DFT-r2SCAN gives TaNbMoFe in F-43m an avg. Bader charge (Ta) of 0.64 e, an avg. Bader charge (Nb) of 0.78 e, an avg. Bader charge (Mo) of -0.76 e and an avg. Bader charge (Fe) of -0.66 e.

r²SCAN+rVV10 predicts that VMnFr2S4 in C2/c, no. 15 has an avg. Bader charge (Fr) of 0.84 e, an avg. Bader charge (Mn) of 1.11 e, an avg. Bader charge (V) of 1.51 e and an avg. Bader charge (S) of -1.07 e.

DFT-r2SCAN gives Cd2KCs3F9 in P-3m1, no. 164 an avg. Bader charge (Cs) of 0.92 e, an avg. Bader charge (K) of 0.88 e, an avg. Bader charge (Cd) of 1.57 e and an avg. Bader charge (F) of -0.75 e.

DFT-r2SCAN predicts that 6H-Ru2ErBa3O9 has an avg. Bader charge (Ba) of 1.61 e, an avg. Bader charge (Er) of 2.15 e, an avg. Bader charge (Ru) of 1.94 e and an avg. Bader charge (O) of -1.21 e.

DFT-r2SCAN predicts that Ca2RhGa3 in P63/mmc has an avg. Bader charge (Ca) of 1.31 e, an avg. Bader charge (Rh) of -1.24 e and an avg. Bader charge (Ga) of -0.46 e.

DFT-r2SCAN gives Sn3Ir2Ti3 in P-62m, no. 189 an avg. Bader charge (Ti) of 1.38 e, an avg. Bader charge (Ir) of -1.64 e and an avg. Bader charge (Sn) of -0.29 e.

DFT-r2SCAN gives La2Ag5Ga3 in Ibam an avg. Bader charge (La) of 1.59 e, an avg. Bader charge (Ag) of -0.56 e and an avg. Bader charge (Ga) of -0.12 e.

DFT-r2SCAN gives Cu5Mg7La in Imm2, no. 44 an avg. Bader charge (La) of 1.04 e, an avg. Bader charge (Mg) of 1.24 e and an avg. Bader charge (Cu) of -1.94 e.

DFT-r2SCAN predicts that Rb5Cd2Tl11 in Amm2 has an avg. Bader charge (Rb) of 0.71 e, an avg. Bader charge (Cd) of -0.04 e and an avg. Bader charge (Tl) of -0.32 e.

r²SCAN+rVV10 gives Bi3Mg4Na in R-3m, no. 166 an avg. Bader charge (Na) of 0.84 e, an avg. Bader charge (Mg) of 1.50 e and an avg. Bader charge (Bi) of -2.28 e.

r²SCAN+rVV10 gives C10H16Cl4N6Pd in P-1, no. 2 an avg. Bader charge (Pd) of 0.65 e, an avg. Bader charge (C) of 0.42 e, an avg. Bader charge (N) of -1.31 e, an avg. Bader charge (H) of 0.33 e and an avg. Bader charge (Cl) of -0.57 e.

DFT-r2SCAN predicts that Ga3Lu5 in P63/mcm, no. 193 has an avg. Bader charge (Lu) of 1.28 e and an avg. Bader charge (Ga) of -2.13 e.

r²SCAN+rVV10 gives La8Ge3Se4S in R-3m, no. 166 an avg. Bader charge (La) of 1.59 e, an avg. Bader charge (Ge) of -1.88 e, an avg. Bader charge (Se) of -1.41 e and an avg. Bader charge (S) of -1.48 e.

r²SCAN+rVV10 predicts that C17H17N3O4 in P1, no. 1 has an avg. Bader charge (C) of 0.26 e, an avg. Bader charge (H) of 0.20 e, an avg. Bader charge (O) of -1.26 e and an avg. Bader charge (N) of -0.89 e.

r²SCAN+rVV10 gives Sn6Sb2AsTe3 in C2/m, no. 12 an avg. Bader charge (Sn) of 0.57 e, an avg. Bader charge (Sb) of -0.45 e, an avg. Bader charge (As) of -0.82 e and an avg. Bader charge (Te) of -0.57 e.

DFT-r2SCAN predicts that Cu4Sr2GeAs3 in P-4m2, no. 115 has an avg. Bader charge (Sr) of 1.40 e, an avg. Bader charge (Cu) of 0.01 e, an avg. Bader charge (Ge) of -0.23 e and an avg. Bader charge (As) of -0.88 e.

DFT-r2SCAN gives Pt5Y3 in Cmmm, no. 65 an avg. Bader charge (Y) of 1.80 e and an avg. Bader charge (Pt) of -1.08 e.

DFT-r2SCAN predicts that Y2ZrIr2In3 in Amm2 has an avg. Bader charge (Y) of 1.65 e, an avg. Bader charge (Zr) of 1.63 e, an avg. Bader charge (Ir) of -1.88 e and an avg. Bader charge (In) of -0.38 e.

DFT-r2SCAN gives AlRuZr in Pnma, no. 62 an avg. Bader charge (Zr) of 1.51 e, an avg. Bader charge (Ru) of -2.93 e and an avg. Bader charge (Al) of 1.41 e.

DFT-r2SCAN predicts that BaGeWO6 in P-31c, no. 163 has an avg. Bader charge (Ba) of 1.72 e, an avg. Bader charge (Ge) of 2.54 e, an avg. Bader charge (W) of 3.14 e and an avg. Bader charge (O) of -1.23 e.

r²SCAN+U+rVV10 predicts that Cr3H9S2O15 in P1, no. 1 has an avg. Bader charge (Cr) of 1.96 e, an avg. Bader charge (H) of 0.64 e, an avg. Bader charge (S) of 4.09 e and an avg. Bader charge (O) of -1.32 e.

DFT-r2SCAN gives TiCuAl in P-62m an avg. Bader charge (Ti) of 1.18 e, an avg. Bader charge (Cu) of -2.05 e and an avg. Bader charge (Al) of 0.87 e.

DFT-r2SCAN predicts that Ga13Mg3 in Amm2, no. 38 has an avg. Bader charge (Mg) of 1.55 e and an avg. Bader charge (Ga) of -0.36 e.

DFT-r2SCAN gives PuCe2N4 in Pbam, no. 55 an avg. Bader charge (Ce) of 1.99 e, an avg. Bader charge (Pu) of 2.11 e and an avg. Bader charge (N) of -1.52 e.

r²SCAN+rVV10 gives ZnIn2Se2S2 in C2 an avg. Bader charge (Zn) of 0.88 e, an avg. Bader charge (In) of 1.22 e, an avg. Bader charge (Se) of -0.75 e and an avg. Bader charge (S) of -0.91 e.

DFT-r2SCAN gives Sr8AgGa2 in C2/m an avg. Bader charge (Sr) of 1.04 e, an avg. Bader charge (Ag) of -2.69 e and an avg. Bader charge (Ga) of -2.81 e.

DFT-r2SCAN gives Mg2Ag12Ga7 in P-3 an avg. Bader charge (Mg) of 1.56 e, an avg. Bader charge (Ag) of -0.24 e and an avg. Bader charge (Ga) of -0.03 e.

r²SCAN+rVV10 gives CsIr2Sb2 in I4/mmm an avg. Bader charge (Cs) of 0.71 e, an avg. Bader charge (Ir) of -0.66 e and an avg. Bader charge (Sb) of 0.31 e.

DFT-r2SCAN predicts that Sn7Gd3 in Cmmm, no. 65 has an avg. Bader charge (Gd) of 1.38 e and an avg. Bader charge (Sn) of -0.59 e.

DFT-r2SCAN predicts that CuAsTe in Pnma, no. 62 has an avg. Bader charge (Cu) of 0.20 e, an avg. Bader charge (As) of -0.02 e and an avg. Bader charge (Te) of -0.18 e.

r²SCAN+U predicts that V2FeO6 in P-1, no. 2 has an avg. Bader charge (Fe) of 1.62 e, an avg. Bader charge (V) of 2.32 e and an avg. Bader charge (O) of -1.04 e.

DFT-r2SCAN predicts that GaNi9Sr2 in Cmmm, no. 65 has an avg. Bader charge (Sr) of 1.29 e, an avg. Bader charge (Ni) of -0.29 e and an avg. Bader charge (Ga) of 0.05 e.